First-principles data

## Pd5SnSi (P4/mmm, no. 123), substitutional Ge on the Si site, 1 in 4
r2SCAN meta-GGA results
a: 3.985 Å
c: 6.948 Å
average bond length at the dopant site (8 nearest neighbors): 2.485 Å
relative change in volume per atom: 0.724 %